First-principles data

| Compound | System | Theory | Remark | Result |
|---|---|---|---|---|
| amorphous ternary oxide containing indium and zinc in a mole ratio of 1 to 5 | O atom (bonded to 4 Zn; 2.87 Å from the defect) at interstitial H (charge -1; as H on metal; nearest metals Zn at 1.7 Å, Zn at 1.8 Å, Zn at 2.2 Å, Zn at 2.7 Å and Zn at 2.7 Å) | HSE06 on r2SCAN geometries | such values missed their lab check; a learned potential made the glass; usually not the lowest form at this charge | oxygen-17 quadrupolar coupling C_Q 2.37 MHz |
| CoSi$_{2}$(111) without adsorbates, its outer trilayer consisting of one Co plane between two Si planes | surface Si atom (bonded to 3 Co and 3 Si, and to O of the adsorbate; 0.1 Å below the adsorbate-free surface's top heavy atom; one of 3 alike) beside intact adsorbed Ti(OMe)4, adsorbed at a surface density of 0.91 × 10¹⁴ per cm² | r2SCAN+rVV10 | - | d$_{min}$(Si–Co) 2.26 Å; largest bond length d(Si–Co) 2.27 Å; bonded Si–Si distance 2.57 Å; length of the Si-O bond to the adsorbed species 1.78 Å |
| H-terminated Si(110) (apart from the reaction site) | band of the Ge-H stretch of GeH2 bonded to Ge and Si (2 modes per cell) at the reacting site after the step Ge2H6(g) → Ge2H5* + H* (at two bonded surface atoms (bare Si and bare Si)), cell covering 1.3 square nanometres | DFT-PBEsol | the product may have lower forms | intensity-weighted harmonic frequency ΣI_iω_i/ΣI_i 2051 cm⁻¹ |
| GaN | Ca–S defect pair ($\mathrm{Ca_{Ga}}$–$\mathrm{S_{N}}$), net magnetization 1 μB (q = +1), 0 μB (q = 0) | HISS + one-dimensional multiphonon theory with HSE06 coupling | such values missed their lab check badly, and real capture can be far faster | hole-capture cross section of the 0 charge state at 300 K, direct multiphonon process 2.8e-14 cm² |